Calculated properties

SrGa6 [P4/mmm]; PET-MAD-S 1.6 (machine-learned potential) (remark: without LO-TO splitting); highest Γ-point phonon frequency 263 cm^-1
bcc SF6 [Im-3m], at 4 GPa; PBEsol+D3(BJ) (remark: without LO-TO splitting); highest Γ-point phonon frequency 882 cm^-1
AsCl2Br [No. 1], at 4 GPa; rVV10 (remark: without LO-TO splitting); highest Γ-point phonon frequency 316 cm^-1
HfCuGaAl [Pmmm]; GGA-PBEsol (remark: without LO-TO splitting); highest Γ-point phonon frequency 329 cm^-1